Calculated properties

[PBEsol] MoWIr4Cd2 in P4/mmm: formation energy = -0.15 eV per atom
[PET-OMat-S (machine-learned potential)] As₂InSe₄Cl in C2/m: formation energy = -0.31 eV per atom
[HSE06] Ni₃VZr₂ in R-3m (remark: doubtful: it includes the strain energy of another functional's geometry): formation energy = -0.22 eV per atom
[LDA] C₁₀H₁₀Au₂Cl₂N₂Se₂ in P-1 (remark: doubtful: it includes the strain energy of another functional's geometry): formation energy = 0.03 eV per atom
[r²SCAN] ZnCa₃O₄ in Amm2 (remark: doubtful: two programs disagree under PBEsol): formation energy = -2.63 eV per atom
[MACE-MPA-0+D3(BJ) (machine-learned potential)] Ga₂SiSe in I-42d: formation energy = -0.20 eV per atom
[RPA@r2SCAN] RuMn₅ in P-62m: formation energy = 0.00 eV per atom
[BEEF-vdW] Ba2RuCdO6 in Fm-3m: formation energy = -1.84 eV per atom
[PBEsol] Pd₅Pt₂Fe₂Mn in P4/mmm: formation energy = -0.07 eV per atom
[PBEsol] Hf₂Al₂O₇ in C2/m: formation energy = -3.08 eV per atom
[r²SCAN] Pt₂LaSrP₂ in P-3m1: formation energy = -1.42 eV per atom
[HSE06] Heusler AlCo₂Nb (remark: doubtful: it includes the strain energy of another functional's geometry): formation energy = -0.56 eV per atom
[HSE06] Zn₅Mg₂STe₆ in Cm: formation energy = -0.75 eV per atom
[PBEsol] Ca2LaPt2PdCd3 in Amm2: formation energy = -0.72 eV per atom
[vdW-DF2] K₃SeO₄F in I4/mcm (remark: doubtful: it includes the strain energy of another functional's geometry): formation energy = -1.85 eV per atom
[r²SCAN] SnReMo₂S₈ in Amm2 (remark: doubtful: it includes the strain energy of another functional's geometry): formation energy = -0.52 eV per atom
[LAK] Ag₃LiNa₂C₆ in R32: formation energy = 0.25 eV per atom
[r²SCAN] Pt5Zn in P4/mmm: formation energy = -0.21 eV per atom
[MACE-MPA-0 (machine-learned potential)] FeCrV₂ in Fm-3m: formation energy = -0.14 eV per atom
[PBEsol] GaIn₅Sb₆ in C222: formation energy = -0.08 eV per atom
[vdW-DF2] rock-salt lanthanum monobismuthide: formation energy = -1.10 eV per atom; vs measured: formation enthalpy -53 kcal/mol (NaCl type)
[MACE-MPA-0 (machine-learned potential)] MgAl2GeO6 in R-3: formation energy = -2.68 eV per atom
[PBEsol] Mn2Se3 in R-3: formation energy = -0.42 eV per atom
[LAK] Hf3ZrSe8 in Pmmm (remark: doubtful: it includes the strain energy of another functional's geometry): formation energy = -1.01 eV per atom
[r2SCAN+D3(BJ)] Al₂Zn₂Te₅ in P-3m1: formation energy = -0.39 eV per atom
[MACE-MPA-0 (machine-learned potential)] GaMnHfC in P-6m2: formation energy = -0.38 eV per atom
[PET-OMAD-S (machine-learned potential)] MoV₂Si₅C₈ in R3m: formation energy = 0.04 eV per atom
[MACE-MPA-0 (machine-learned potential)] HgCu₂SiSeTe₃ in Cm: formation energy = -0.18 eV per atom
[LDA] Y2ScAlO6 in R-3 (remark: doubtful: it includes the strain energy of another functional's geometry): formation energy = -3.77 eV per atom
[PBEsol] monoclinic indium digermanate: formation energy = -1.71 eV per atom
[r²SCAN] Ni₃CoCa₂P₄ in P-4m2 (remark: doubtful: it includes the strain energy of another functional's geometry): formation energy = -0.85 eV per atom
[vdW-DF-cx] V2PdAuNi8 in P-4m2 (remark: doubtful: it includes the strain energy of another functional's geometry): formation energy = -0.09 eV per atom